Calculations on La3ZnCd2 (space group P4/mmm) with r2SCAN yield a ρλ figure of merit for basal-plane transport of 17.65 10⁻¹⁶ Ω m², a ρλ along the c-axis of 16.69 10⁻¹⁶ Ω m², a ν (Hill average) of 0.301, a speed of sound (longitudinal, polycrystalline) of 3.343 km s⁻¹, a transverse elastic wave velocity in the polycrystal of 1.785 km s⁻¹ and a Θ_D (elastic) of 193.3 K.
With PBEsol, we obtain for AlBN2 (space group P-4m2, #115) (-1% biaxial strain in the (001) plane) (remark: without LO-TO splitting) a highest phonon wavenumber at q = 0 (without LO–TO splitting) of 1079 cm⁻¹.
Calculations on Ir4P4Te3S (space group R3, #146) with r2SCAN+D3(BJ)-ATM yield a harmonic mean of the directional hole effective masses of 0.386 m0, a highest phonon frequency at q = 0 for the cell used in the calculation of 407.6 cm⁻¹ and a mixing energy relative to IrPTe and IrPS in the P213 structure of 64.22 meV per atom.
Calculations on Sr6Sb2AsBr3 (space group C2/m, #12) with r2SCAN yield a ⟨ε_∞⟩ of 5.388 and a polarization-averaged long-wavelength refractive index of 2.321.
With r2SCAN+D3(BJ), we obtain for BaS2O6 (space group R3, #146) a formation energy of -1.91 eV/atom.
With r2SCAN, we obtain for Hf2ZrS6 (space group Cm) (+2% uniaxial strain along [100]) a volume per atom of 22.8 Å3/atom.
With r2SCAN, we obtain for Na3AsS4 (space group Pmn21, #31) (remark: doubtful) an effective mass of electrons of 0.73 m0.
With HISS, we obtain for Mo2WB6 (space group R-3m, #166) a minimum optical phonon frequency ω_min at the Γ point (imaginary modes negative) of 121.6 cm⁻¹.
Calculations on Al2Cu (space group C2/m) with r2SCAN yield an electron-phonon coupling constant λ of 0.344 and a conduction-electron mean free path at room temperature of 15.61 nm.
Calculations on GaAl3N3As (space group Pm, #6) (+1.6% uniaxial strain along [100]) with AM05 yield a density of states N(E) averaged over approximately E_F ± 0.2 eV of 0.080 states/eV per atom, an E(ε) − E(0) of 2.304 meV per atom and a stress along the uniaxial loading direction (positive for tension) of 3.611 GPa.
Calculations on CsRbCa2Bi2 (space group P4mm, #99) with MS0 (remark: doubtful) yield a harmonic mean of the directional hole effective masses of 2.110 m0.
Calculations on Ba2CoAuN (space group P4/mmm, #123) with PBEsol (remark: without LO-TO splitting) yield a highest phonon wavenumber at q = 0 (without LO–TO splitting) of 806 cm⁻¹.
With HSE06, we obtain for CsLuSe2 (space group P63/mmc, #194) (on the lattice of CsLuS2) a calculated smallest direct gap of 3.348 eV.
With r2SCAN+D3(BJ), we obtain for In2SiGeS6 (space group Cm, #8) a ⟨ε_∞⟩ of 6.616 and a polarization-averaged long-wavelength refractive index of 2.572.
With PBEsol, we obtain for Sc2InAl3N6 (space group P3m1, #156) (remark: doubtful) a lattice thermal conductivity in the c direction at room temperature of 8.043 W/m-K.
Calculations on MgCd2Hg2Se5 (space group I-4m2, #119) with vdW-DF yield a volume per atom of 31.7 Å3/atom.
Calculations on TlIrTe2 (space group P-3m1, #164) with HSE06 yield a formation energy of -0.39 eV/atom.
Calculations on HgIn4As4S (space group R3m, #160) (on the lattice of HgIn4P4S) with r2SCAN (remark: without LO-TO splitting) yield a highest phonon wavenumber at q = 0 (without LO–TO splitting) of 342 cm⁻¹.
With HSEsol, we obtain for SrTl2O2 (space group R-3m, #166) (on the lattice of CaTl2O2) a calculated band-gap energy of 2.27 eV.
With AM05, we obtain for SrVF6 (space group R-3m, #166) a formation energy of -3.36 eV/atom.
Calculations on TaNb3Mo4 (space group Pmmm, #47) (-0.8% uniaxial strain along [010]) with HSE06 yield a calculated band-gap energy of 0.00 eV.
With r2SCAN, we obtain for Mg2SSe (space group R-3m) (-1% biaxial strain in the (0001) plane) an E(ε) − E(0) of 2.046 meV per atom and an average in-plane stress (tensile positive) of -1.705 GPa.
Calculations on Zn6STe5 (space group C222, #21) with r2SCAN yield a harmonic mean of the directional hole effective masses of 0.250 m0.
Calculations on TaAg2Cu3 (space group P4mm, #99) (at 4 GPa) with HSE06 yield a volume per atom of 14.4 Å3/atom.
Calculations on CaMg2Sb2 (space group P-3m1, #164) (+1.5% uniaxial strain along [11-20], other dimensions held) with r2SCAN yield an E(ε) − E(0) of 1.660 meV per atom and a stress along the uniaxial loading direction (positive for tension) of 1.258 GPa.
With SevenNet-0 (machine-learned potential), we obtain for LaSc3O6 (space group R3, #146) an elastic tensor component C44 of 60.14 GPa, a ν (Hill average) of 0.310, a speed of sound (longitudinal, polycrystalline) of 6.912 km s⁻¹, a transverse elastic wave velocity in the polycrystal of 3.625 km s⁻¹ and a Θ_D (elastic) of 512.8 K.
Calculations on CsPbInCl6 (space group P312, #149) (-2.4% uniaxial strain along [11-20]) with MACE-MPA-0 (machine-learned potential) yield a volume per atom of 39.4 Å3/atom.
With r2SCAN, we obtain for B2CSe (space group I-42d, #122) (remark: doubtful) a ⟨ε_∞⟩ of 8.245 and a polarization-averaged long-wavelength refractive index of 2.871.
With HSE06, we obtain for HfCu2 (space group P6/mmm, #191) (+2.25% biaxial strain in the (0001) plane) a minimum optical phonon frequency ω_min at the Γ point (imaginary modes negative) of 108.1 cm⁻¹.
With HSE06+BSE, we obtain for SnO (space group P213, #198) a n_BSE(589 nm) of 3.261. Measurements on SnO (P4/nmm) find a refractive index of 2.78 (at 589 nm).
With r2SCAN, we obtain for PtZn2Ga (space group P4/mmm, #123) a ρλ along the c-axis of 11.15 10⁻¹⁶ Ω m².
With MACE-MPA-0 (machine-learned potential), we obtain for SrLa2YRu (space group P4/mmm, #123) a formation energy of -0.15 eV/atom.